DFT results

ordered Cd0.5Hg0.5S (010) surface (space group Pmc21), 7.2 Å thick film | WC | valence band maximum below the vacuum level 5.81 eV
ScAsSe (space group Pnma), (001) surface, 13.6 Å film | PBEsol | valence band maximum below the vacuum level 4.43 eV
SrI2 (space group R-3m), freestanding sheet, 1L nanosheet | mBEEF | valence band maximum below the vacuum level 7.51 eV
MgZn2F6 (10-10) surface (space group P-31m), 17.7 Å thick film | HSE06 | valence band maximum below the vacuum level 9.29 eV
TlCdSbCl6 (11-20) surface (space group P312), 3.4 Å thick film | SCAN | valence band maximum below the vacuum level 6.92 eV
Sn4PtS8Se2 (space group Cm), freestanding sheet, 1L nanosheet | rVV10 | valence band maximum below the vacuum level 6.27 eV
YScCTe (space group P63mc), (11-20) surface, 3.7 Å film | HSE06 (remark: doubtful: this k-mesh is coarse for a metal) | valence band maximum below the vacuum level 4.70 eV
HgSbAs (space group P3m1), (11-20) surface, 4.0 Å film | HSE06 | valence band maximum below the vacuum level 4.82 eV